Calculated properties

crystal  case  functional  number of gauche bonds in the tails [per cell]  mean number of bonds to the surface [per molecule]  mean bond length from the molecule's O to the surface's Cu [Å]
bare Cu(111)  ordered monolayer of the phosphonic acid C10H6F17O3P (R-PO(OH)2 → RPO3H* + ½ H2, R = 1H,1H,2H,2H-perfluorodecyl), 2.6 molecules per nm², 1 per cell  rev-vdW-DF2  0  4  2.24